{"formula": "Pd3Cl8", "sg": "C2/m", "xc": "r2SCAN+rVV10", "magnetic moment per atom [Bohr magnetons per atom]": 0.00}
{"formula": "orthorhombic LaC4", "sg": "Pbam, #55", "xc": "GGA-PBE", "magnetic moment per atom [Bohr magnetons per atom]": 0.00}
{"formula": "trigonal Gd3CON", "sg": "P3m1, #156", "xc": "r²SCAN", "remark": "the magnetic order is undecided", "magnetic moment per atom [Bohr magnetons per atom]": 3.50}
{"formula": "wurtz-kesterite Li2ZnSnS4", "xc": "r²SCAN", "magnetic moment per atom [Bohr magnetons per atom]": 0.00}
{"formula": "rhombohedral NaB2F7", "sg": "R-3, #148", "xc": "r²SCAN", "magnetic moment per atom [Bohr magnetons per atom]": 0.00}
{"formula": "hexagonal UPtGe", "sg": "P63mc, #186", "xc": "r²SCAN", "magnetic moment per atom [Bohr magnetons per atom]": 0.00}
{"formula": "orthorhombic TaCoGe", "sg": "Pnma, #62", "xc": "GGA-PBE", "magnetic moment per atom [Bohr magnetons per atom]": 0.00}
{"formula": "cubic Ti3Ga", "sg": "Pm-3m, #221", "xc": "r²SCAN", "magnetic moment per atom [Bohr magnetons per atom]": 0.00}